We ran HSE06 hybrid DFT on an Os-on-Si substitution in beta-silicon nitride in P6_3/m (charge -1, spin 1/2, about Cs symmetry, nucleus: Si with 4 N at 1.67 to 1.78 Å, 2.71 Å from the atom with the most spin) (remark: the isotropic part lacks core polarization) and found that its isotropic part of the ²⁹Si hyperfine tensor is -3.07 MHz and its axial component b of the ²⁹Si hyperfine tensor (A∥ = a + 2b) is -1.45 MHz.